DFT results

double perovskite Ba2CaTeO6, V(O) (q = 0) center, O-rich regime
functional: HSE
E_f: 3.77 eV

AgIn2AsTe2 (space group I-4m2, tetragonal), V(Te) (q = 0) center, Te-rich regime
functional: r2SCAN+rVV10
E_f: 2.05 eV

Ba3Zn5In2O11 (space group F-43m, cubic), V(Zn) (q = 0) center, Zn-rich regime
functional: r²SCAN
E_f: 5.63 eV

CuHg2AlTe4 (space group I-4, tetragonal), V(Al) (q = 0) center, Al-rich regime
functional: r2SCAN+rVV10
E_f: 2.28 eV

SrPtSi (space group P213, cubic), V(Pt) (q = 0) center, Pt-rich regime
functional: r²SCAN
E_f: 3.54 eV

2H-CuGaO2 (space group P63/mmc), neutral O vacancy, O-rich
functional: r²SCAN
E_f: 5.01 eV

Zr4GaN2 (space group P63/mmc, hexagonal), V(N) (q = 0) center, N-rich regime
functional: r²SCAN
E_f: 4.39 eV

Sr8V6O19 (space group Amm2), neutral O vacancy, O-rich
functional: r²SCAN
E_f: 4.26 eV

Ca3Ga2P4 (space group C2/c, monoclinic), V(Ga) (q = 0) center, Ga-rich regime
functional: r²SCAN
E_f: 3.08 eV

HgCd4Te5 (space group R3m, rhombohedral), V(Cd) (q = 0) center, Cd-rich regime
functional: r2SCAN+rVV10
E_f: 2.36 eV

K3BiO3 (space group I-43m), neutral O vacancy, O-rich
functional: r²SCAN
E_f: 3.74 eV

La3Ga4Ge4 (space group P2/m, monoclinic), V(Ga) (q = 0) center, Ga-rich regime
functional: r2SCAN+rVV10
E_f: 1.09 eV

Mg2CdZnS4 (space group I-42m, tetragonal), V(Cd) (q = 0) center, Cd-rich regime
functional: r2SCAN+rVV10
E_f: 4.78 eV

Ba3InRu2O9 (space group P63/mmc, hexagonal), V(O) (q = 0) center, O-rich regime
functional: r²SCAN
E_f: 3.60 eV

Mn3ClF5 (space group Cmmm, orthorhombic), V(Mn) (q = 0) center, Mn-rich regime
functional: r2SCAN+U
E_f: 5.28 eV

Sr3MnN3 (space group P63/m, hexagonal), V(N) (q = 0) center, N-rich regime
functional: r²SCAN
E_f: 2.69 eV

Zr4Al3C6 (space group P63/mmc, hexagonal), V(C) (q = 0) center, C-rich regime
functional: r²SCAN
E_f: 1.61 eV

NaCuMnSe2 (space group P3m1), neutral Se vacancy, Se-rich
functional: r2SCAN+rVV10
E_f: 3.42 eV

Ca4Al6O13 (space group I-43m), neutral O vacancy, O-rich
functional: r²SCAN
E_f: 6.17 eV

KLa5Se8 (space group I-4), neutral La vacancy, La-rich
functional: r2SCAN+rVV10
E_f: 7.85 eV

Ti3CO3 (space group P21/m), neutral O vacancy, O-rich
functional: r²SCAN
E_f: 5.60 eV

LiPt (space group P-6m2), neutral Li vacancy, Li-rich
functional: r²SCAN
E_f: 1.09 eV

Ba2Y2O5 (space group Ima2, orthorhombic), V(Ba) (q = 0) center, Ba-rich regime
functional: r²SCAN
E_f: 7.80 eV

CaMg2N2 (space group P-3m1), neutral N vacancy, N-rich
functional: r²SCAN
E_f: 4.77 eV